Calculated properties

DFT (PBE) predicts that Rb2MnTe2 [Ibam] has a density of 3.97 g/cm³, a ΔE vs. competing phases of -33 meV per atom and an E_coh of 2.84 eV/atom.
r²SCAN+U predicts that rubidium ferrite (RbFeO2) [Pna21] has a density of 4.18 g/cm³.
r²SCAN+U gives Na5Fe3O8 [P43212] a density of 3.96 g/cm³.
r²SCAN+rVV10 gives K2Si5S11 [P1] a density of 2.30 g/cm³ and an E_coh of 4.25 eV/atom.
DFT (PBE) predicts that vanadium borate (VBO3) [P-1] has a density of 4.41 g/cm³ and an E_coh of 6.47 eV/atom.
DFT (r2SCAN) predicts that YNi2Al3 [P6/mmm] has a density of 5.07 g/cm³, an E_coh of 4.70 eV/atom and a D(E_F) of 0.472 per eV per atom.
r²SCAN+U predicts that tetragonal LiYO2 has a density of 4.16 g/cm³. Experimentally, LiYO2 (phase not stated) has a density of 4.12 g/cm³.
DFT (PBE) predicts that SrPd4Sn2 [I4/mcm] has a density of 8.57 g/cm³, an E_coh of 3.92 eV/atom and a D(E_F) of 0.42 per eV per atom.